Calculated properties

Nb3WSe4S4 (P1) | vdW-DF-C09 (remark: doubtful: it includes the strain energy of another functional's geometry) | energy of mixing ΔE_mix (reference states: WSeS and NbSeS, both in space group C2/m): 7.966 meV atom⁻¹